* Ba3Fe2InO9 in P-3m1: DFT-r2SCAN density of states within about 0.4 eV of the Fermi level 0.153 states/eV per atom, largest spin moment on one atom 3.026 μB
* HfAg in P4/nmm: GAM density of states within about 0.2 eV of the Fermi level 0.586 states/eV per atom, mean Fermi velocity 4.348 10⁵ m/s
* LaYSc2O8 in Cm: SevenNet-0 (machine-learned potential) volume 12.7 Å³/atom
* CoNi2Sn4 in C2/m, (110) facet, 11.3 Å film: DFT-HSE06 density of states within about 0.2 eV of the Fermi level 0.394 states/eV per atom